Computed values

Formula	Space group	experiment	Functional	Bulk modulus B0 [GPa]
BiSe3	P4/mmm, no. 123	-	PET-OMAD-S (machine-learned potential)	70
HfZr3S8	Amm2, no. 38	-	SevenNet-0 (machine-learned potential)	116
germanium-III	-	bulk modulus = 76 GPa (Ge-III, st12, pressure derivative fixed at 5, compression)	PET-OMAD-S (machine-learned potential)	55
BaIn2	P4/nmm, no. 129	-	RPBE	26